{"formula": "beta-Si₃N₄", "case": "rhenium incorporated on the silicon sublattice, charge state -1", "xc": "r2SCAN meta-GGA", "remark": "such values missed their lab check; the frozen core may make Si's shifts 10 to 20% too large", "defect-induced change in the 2p binding energy of one silicon atom 2.8 Å from the center of the defect (initial-state model, relative to the perfect crystal) [eV]": -0.55, "initial-state ΔEB(Si 2p) w.r.t. perfect crystal (avg. of 2 atoms at r = 3.0 Å from defect center, lower-valued of 2 site types at this r) [eV]": -0.92, "average initial-state Si 2p core-level shift (CLS, binding-energy scale) from pristine bulk for 2 atoms in the shell 3.0 Å from the defect center, higher in value of the shell's 2 environments [eV]": -0.83, "defect-induced change in the 2p binding energy of one silicon atom 3.2 Å from the center of the defect (initial-state model, relative to the perfect crystal) [eV]": -0.64, "defect-induced change in the 2p binding energy of one silicon atom 3.4 Å from the center of the defect (initial-state model, relative to the perfect crystal) [eV]": -0.75}
{"formula": "4H-SiC", "case": "silicon-nitrogen pair (Si_C–Nᵢ), 4H, q = +1, C site (4 × Si at 1.88–1.90 Å)", "xc": "r2SCAN meta-GGA", "remark": "such values missed their lab check; the frozen core may make Si's shifts 10 to 20% too large", "defect-induced change in the 2p binding energy of one silicon atom 3.4 Å from the center of the defect (initial-state model, relative to the perfect crystal) [eV]": 0.71, "defect-induced change in the 2p binding energy of one silicon atom 3.6 Å from the center of the defect (initial-state model, relative to the perfect crystal) [eV]": 0.34, "defect-induced change in the 2p binding energy of one silicon atom 3.7 Å from the center of the defect (initial-state model, relative to the perfect crystal) [eV]": 0.46, "defect-induced change in the 2p binding energy of one silicon atom 4.3 Å from the center of the defect (initial-state model, relative to the perfect crystal) [eV]": 1.09}
{"formula": "Si", "case": "osmium interstitial defect, charge state +2", "xc": "r2SCAN meta-GGA", "remark": "such values missed their lab check; one k-point can split like atoms by about 0.3 eV; the frozen core may make Si's shifts 10 to 20% too large", "defect-induced change in the 2p binding energy of one silicon atom 2.4 Å from the center of the defect (initial-state model, relative to the perfect crystal) [eV]": 1.24, "average change in silicon 2p binding energy from its perfect-crystal value for 3 atoms 2.5 Å from the defect center (initial-state approximation) [eV]": 1.19, "average change in silicon 2p binding energy from its perfect-crystal value for 6 atoms 2.7 Å from the defect center (initial-state approximation) [eV]": 0.85, "average change in silicon 2p binding energy from its perfect-crystal value for 5 atoms 4.5 Å from the defect center (initial-state approximation) [eV]": 0.56}
{"formula": "α-quartz SiO₂", "case": "aluminum-fluorine pair (Al_Si–F_O), charge state 0", "xc": "r2SCAN meta-GGA", "remark": "such values missed their lab check", "defect-induced change in the 2p binding energy of one silicon atom 3.4 Å from the center of the defect (initial-state model, relative to the perfect crystal) [eV]": -0.44, "defect-induced change in the 1s binding energy of one oxygen atom 3.5 Å from the center of the defect (initial-state model, relative to the perfect crystal) [eV]": 0.55, "defect-induced change in the 2p binding energy of one silicon atom 3.5 Å from the center of the defect (initial-state model, relative to the perfect crystal) [eV]": -0.47, "average change in oxygen 1s binding energy from its perfect-crystal value for 2 atoms 3.8 Å from the defect center (initial-state approximation) [eV]": 0.06, "defect-induced change in the 1s binding energy of one oxygen atom 4.3 Å from the center of the defect (initial-state model, relative to the perfect crystal) [eV]": 0.02}
{"formula": "zircon-type HfSiO₄", "case": "hydrogen-hydrogen pair (Hᵢ–Hᵢ), charge state -2", "xc": "r2SCAN meta-GGA", "remark": "such values missed their lab check; the frozen core may make Si's shifts 10 to 20% too large", "defect-induced change in the 2p binding energy of one silicon atom 1.1 Å from the center of the defect (initial-state model, relative to the perfect crystal) [eV]": -1.11, "average change in silicon 2p binding energy from its perfect-crystal value for 2 atoms 2.7 Å from the defect center (initial-state approximation) [eV]": -0.52}
{"formula": "Si₂N₂O", "sg": "Cmc2₁", "case": "boron-oxygen pair (B_Si–O_N), charge state 0", "xc": "r2SCAN meta-GGA", "remark": "such values missed their lab check; the frozen core may make Si's shifts 10 to 20% too large", "initial-state chemical shift of the silicon 2p binding energy, referenced to the perfect lattice, for the atom with the higher value of 2 distinct kinds lying 3.5 Å from the centre of the defect [eV]": 0.13}